Crystal	Space group	Case	Functional	Remark	Total (electronic + ionic) dielectric constant
CsLiTeBr5Cl	P1	-	PBEsol	-	8.8
Ba2ZnF6	P-3m1	+1.5% uniaxial strain along [0001]	PBEsol	-	16.5
MgAl2ZrO6	P-3m1	-	PBEsol	-	14.1
Li3Lu2ScTe6	P-31m	-	r2SCAN	-	19.2
Sr2ScTaO6	R-3	-	PBEsol	-	48.9
CsTaOCl4	C2	-	PBEsol	-	7.6
CdInGaSe2Te2	C2	-	PBEsol	doubtful	12.3
NaRa2O6Br	Fm-3m	-	PBEsol	doubtful	12.5
CuPS3	P4_2/mnm	+1.2% uniaxial strain along [001]	PBEsol	doubtful	9.7
RbAgC2	P4/mmm	-	PBEsol	-	6.1
LiTlZrF6	P312	-	r2SCAN	-	9.1
Na2SiS3	Cmc21	-	r2SCAN+D3(BJ)-ATM	-	6.2